Within SevenNet-l3i5 (machine-learned potential), ZnIrH6 (R-3) (remark: doubtful: it relaxed to a cell whose proportions differ from the given one's by over 8%; without LO-TO splitting) is found to have a highest optical phonon frequency at Γ of 1887 cm⁻¹.
Within SevenNet-l3i5 (machine-learned potential), Ag4AlGa3Se8 (C2) (remark: without LO-TO splitting) is found to have a highest optical phonon frequency at Γ of 332 cm⁻¹.
LiYbTe2 (R-3m) was studied in HSE06 (remark: without LO-TO splitting), where its highest optical phonon frequency at Γ equals 214 cm⁻¹.
Within rVV10, Si2H2Cl4 (P21/c) (at 4 GPa) (remark: without LO-TO splitting) is found to have a highest optical phonon frequency at Γ of 2285 cm⁻¹.
Within MACE-MPA-0 (machine-learned potential), Ni3B (I-42m) (remark: without LO-TO splitting) is found to have a highest optical phonon frequency at Γ of 505 cm⁻¹.
Within SG4, MgZn5Se6 (P-62m) (remark: without LO-TO splitting) is found to have a highest optical phonon frequency at Γ of 303 cm⁻¹.
Within PET-MAD-S 1.6 (machine-learned potential), Na2TlInI4 (Imma) (remark: without LO-TO splitting) is found to have a highest optical phonon frequency at Γ of 143 cm⁻¹.
Within PBEsol, Tl4IrS4 (C2/m) (remark: without LO-TO splitting) is found to have a highest optical phonon frequency at Γ of 345 cm⁻¹.
Within SevenNet-l3i5 (machine-learned potential), Ni2AuIn4 (R-3m) (remark: without LO-TO splitting) is found to have a highest optical phonon frequency at Γ of 169 cm⁻¹.
FePdAl2 (P4/mmm) was studied in r²SCAN (remark: without LO-TO splitting), where its highest optical phonon frequency at Γ equals 443 cm⁻¹.
C10H8N2S (P-1) (at a pressure of 4.5 GPa) was studied in r2SCAN+D3(BJ) (remark: without LO-TO splitting), where its highest optical phonon frequency at Γ equals 3277 cm⁻¹.
As4GeS8 (F-43m) was studied in PET-OMat-S (machine-learned potential) (remark: without LO-TO splitting), where its highest optical phonon frequency at Γ equals 339 cm⁻¹.